With DFT-r2SCAN, we obtain for the (113) surface of Hf2CoAl8 in P4/mmm (no spin) a workfunction of 4.55 eV.
Calculations on a (10-11)-oriented surface of hexagonal Hf<sub>2</sub>ZnN in P6<sub>3</sub>/mmc with DFT-r2SCAN yield a workfunction of 3.76 eV.